Simulation summary

Q: What does r²SCAN give for ZrCu4Zn [F-43m]?
A: The modulus of elasticity in shear is 66 GPa and the E-modulus is 172 GPa.

Q: What does r²SCAN give for Ac2MnSiO6 [Fm-3m]?
A: The enthalpy of formation is -3.18 eV/atom.

Task: estimate the r2SCAN+rVV10 result for CaIBr [Imma].
Answer: volume 38.0 Å^3/atom

Task: estimate the r²SCAN result for Ti2Bi [I4/mmm].
Answer: volume 21.6 Å^3/atom

Q: What does r2SCANh give for PbLaO2Cl [P4/nmm]?
A: The enthalpy of formation is -2.60 eV/atom.

Q: What does r²SCAN give for KFeSe2 [Pna2_1]?
A: The maximum local magnetic moment is 3.45 μ_B, the μ_0M is 0.00 T and the energy by which FM order is favored over the best competing order is -473.4 meV per magnetic atom.
Measurements on KFeSe2 (C2/c) find an ordered moment of 3 μB (for Fe, moment perpendicular to chain).

Task: estimate the r²SCAN result for titanium orthosilicate (TiSiO4) [P3_121].
Answer: volume 15.4 Å^3/atom

Task: estimate the GGA-PBE result for ScOsSi [P-62m].
Answer: volume 15.5 Å^3/atom